Calculated properties

GFN1-xTB (tight binding) predicts that B2NP (P-6m2) (remark: doubtful: it relaxed to a cell whose proportions differ from the given one's by over 8%) has a min. optical phonon freq. at Γ (imag. as negative) of -472.3 1/cm. PET-OMat-S (machine-learned potential) gives wurtzite boron phosphide (biaxially strained by +0.5% in the (0001) plane) a min. optical phonon freq. at Γ (imag. as negative) of 217.4 1/cm. PET-OMat-S (machine-learned potential) predicts that Pd2GdP2 (I4/mmm) (at the lattice parameters of CaPd2P2) has a min. optical phonon freq. at Γ (imag. as negative) of 66.31 1/cm. SevenNet-l3i5 (machine-learned potential) gives Cs2PdBr3Cl (Amm2) a min. optical phonon freq. at Γ (imag. as negative) of 41.84 1/cm. PBE gives ordered GaAs0.5Sb0.5 (P-4m2) (at the lattice parameters of In2AsSb) a min. optical phonon freq. at Γ (imag. as negative) of 62.02 1/cm. Vashishta (force field) predicts that cubic indium phosphide (F-43m) ([110] axis strained uniaxially by -3%) has a min. optical phonon freq. at Γ (imag. as negative) of 325.6 1/cm. PBE gives AlCu3 (P4/mmm) ([001] axis strained uniaxially by -4.5%) a min. optical phonon freq. at Γ (imag. as negative) of 142.4 1/cm. SevenNet-0 (machine-learned potential) gives Ga2In4YLu (Pmm2) a min. optical phonon freq. at Γ (imag. as negative) of 43.99 1/cm.